r2SCAN gives Fe on B's site at the B core of the 90° Shockley partial in BAs (F-43m) (Burgers vector 1/6⟨112⟩, line along ⟨110⟩, glide plane (111), core structure: glide set, with the double-period reconstruction, one defect per 13.5 Å of line) a distance from Fe to its nearest atom (in the bulk, charge -1) of 2.26 Å, a Löwdin charge of Fe (in the bulk, charge -1) of 0.81 e and a Hirshfeld moment of Fe (in the bulk, charge -1) of 3.03 μB.

r2SCAN gives Fe substituting for Al at a mixed (a+c) threading dislocation in hexagonal aluminum nitride (AlN) (P6_3mc) (Burgers vector 1/3⟨11-23⟩, line along [0001], glide plane (1-100), lowest core structure found, one defect per 10.0 Å of line) a distance from Fe to its nearest atom (in the bulk, charge 0) of 1.96 Å, a Löwdin charge of Fe (in the bulk, charge 0) of 1.58 e, a Hirshfeld moment of Fe (in the bulk, charge 0) of 3.89 μB and a relaxation volume (in the bulk, charge 0) of 2.6 Å³.